DFT results

An O atom (of a hydroxyl; neighbours Zn at 1.96 Å (which has 4 O), In at 2.17 Å (6 O); H at 0.983 Å; 0.98 Å from the defect) at interstitial H (charge +1; as a hydroxyl; nearest metals Zn at 2.3 Å, Ga at 2.4 Å, In at 2.5 Å, In at 2.8 Å and Zn at 3.0 Å) in melt-quenched amorphous InGaZnO4 (quench rate 3 K/ps) was studied in r2SCAN with half a core hole (remark: such values missed their lab check; a learned potential made the glass; includes a lasting rearrangement of the glass), where its oxygen K-edge absorption threshold shift ΔE relative to the same atom in the absence of the defect equals 1.46 eV and its change in oxygen K-edge X-ray absorption centroid energy from that of the same atom without the defect equals 1.05 eV.